Compound  Space group  System  Theory  Remark  Result
Al2CoCu(100) slab  Pmn21, orthorhombic  4.1 Å thin film  LDA  -  DOS near E_F (about ±0.2 eV) 0.603 states/eV per atom
PtS2Se2Sn  P2/m, monoclinic  nanosheet, 1 ML  LDA  -  cleavage energy 0.29 J m⁻²
BiSbSeTe2  -  nanosheet  PBE+D3(BJ)  -  E_vac − E_CBM 3.73 eV
MnSc2Se4  I41/amd, tetragonal  Sb_{Mn}, substituted fraction x = 1/4  PBE  -  substitutional energy 1.76 eV
MoReS4  C2/m, monoclinic  nanosheet, 1 ML  rev-vdW-DF2  -  DOS near E_F (about ±0.2 eV) 0.502 states/eV per atom
HfSiTa  Fmmm, orthorhombic  -  WC  doubtful: it includes the strain energy of another functional's geometry  enthalpy of formation -0.69 eV atom⁻¹
ordered Sn1.5Si1.5N4  P-6, hexagonal  neutral Vac_{N} (next to 1 Si), pure-element reservoirs, 28-atom supercell  PBEsol  doubtful: the cell's symmetry or starting geometry may have kept it from a lower structure  ΔE_f 1.49 eV
N5Sc3Y2(010) slab  Immm, orthorhombic  9.3 Å thin film  PBEsol  -  electron work function 3.10 eV
GePb2  I-4m2  (100) surface, 4.7 Å film  PBE  -  specific surface energy 0.18 J m⁻²
CaN2Ru  R3m, rhombohedral  neutral Vac_{N} (4-fold site), calculated in a cell of 28 atoms  PBE  -  largest displacement of a host atom 0.204 angstrom
NbScSi4  F222, orthorhombic  -  PET-OMat-S (machine-learned potential)  -  lowest zone-center optical phonon frequency (negative if imaginary) 174.2 cm⁻¹
SeTe  P3221, trigonal  I_{Se}, +1.6% (0001) epitaxial strain, dopant fraction 1/12  r2SCAN+D3(BJ)  -  substitutional energy 0.67 eV
ordered Mo0.5W0.5Si2(100) slab  P4/nmm, tetragonal  4.8 Å thin film  PBE  -  mean nearest-neighbour (NN) spacing 2.554 angstrom; geometric slab thickness excluding atomic radii 3.128 angstrom; min. internuclear distance 2.546 angstrom
ordered Mg0.5Cd0.25Zn0.25O(11-20) slab  P3m1, trigonal  6.6 Å thin film  LDA  -  specific surface energy 1.23 J m⁻²
I2Li4Se2Sr  P4/mmm, tetragonal  neutral Vac_{Li}, calculated in a cell of 36 atoms  PBEsol  -  net spin magnetic moment per cell 1 μ_B; largest on-site spin moment 0.192 μ_B
BiTaS2Se2  Cm  sheet, 1 layer  PBE+D3(BJ)  -  enthalpy of formation -0.42 eV atom⁻¹